Calculated properties

Formula; Symmetry; Functional; Result
Ca6S5 (calcium sulfide); C2/m, No. 12; r2SCAN+D4; V/N 24.7 Å³ per atom
Au2SbSi; R3m, No. 160; r2SCAN-L; "density of electronic states g(E) within roughly 0.2 eV on either side of the Fermi level 0.482 states/eV per atom; mean carrier speed at the Fermi energy 8.194 10⁵ m/s"